Simulation summary

| formula | space group | functional | conduction-band density-of-states effective mass [m0] | Nc at 300 K [cm^-3] | energy offset of the second conduction band from the first [eV] | hole mass [m0] | valence band DOS mass [m0] | valence-band effective DOS at 300 K [cm^-3] |
|---|---|---|---|---|---|---|---|---|
| trirutile MgO6Sb2 | - | r2SCAN | 0.31 | 4.3e+18 | 1.97 | 1.6 | 1.6 | 4.9e+19 |
| Ba8HfO24Ti7 | I4mm | r2SCAN | 1.7 | 5.4e+19 | 0.31 | 1.7 | 3.3 | 1.5e+20 |